Simulation summary

DFT-r2SCAN predicts that Ga substituting for Al (site 2 of 2) in V12Al3Ge [Pmmm] (1 in 6) has an energy of substitution of -0.22 eV.
HSEsol gives tantalum-site tin (Sn_Ta) (site 2 of 2) in Ta3Ti2VC6 [P-1, No. 2] (1/6 substitution) an electronic density of states near the Fermi level (within about 0.4 eV) of 0.290 states/eV per atom.
DFT-r2SCAN predicts that LaRh4Sn6 (001) [I-42m, No. 121] (9.6 Å slab) has an average distance from each atom to its closest neighbor of 2.662 Å, an extent of the slab's atomic coordinates along the surface normal of 8.995 Å and a minimum interatomic distance of 2.562 Å.
DFT-HSE06 gives Mg substituting for Ti in Ti6PdSb [Pm-3] (4.17% Mg) an electronic density of states near the Fermi level (within about 0.4 eV) of 0.696 states/eV per atom.
DFT-HSE06 gives GeO2 (010) [Cc, No. 9] (13.4 Å slab) (remark: doubtful: the cells may differ in a second way, such as a distortion that only some of them made, so their differences needn't come from the stated change) a theoretical E_g (direct) of 4.218 eV. As measured, bulk GeO2 (rutile, P42/mnm) has a band gap of 4.68 eV.
DFT-PBEsol predicts that Sc4Au3Sn (10-10) [R-3m, No. 166] (6.9 Å slab) has an electronic density of states near the Fermi level (within about 0.2 eV) of 0.936 states/eV per atom.
rVV10 gives a neutral sulfur vacancy defect (VS) (site 3 of 4) in TaNb2WS8 [P-6m2, No. 187] (48 atoms per supercell, pure elements as reference) a formation energy E_f of 2.50 eV.
DFT-HSE06 predicts that the (100) surface of SrPdMnGe2 [I-4m2] (6.4 Å film) (remark: doubtful: it includes the strain energy of another functional's geometry) has a surface energy per unit area of 1.10 J/m².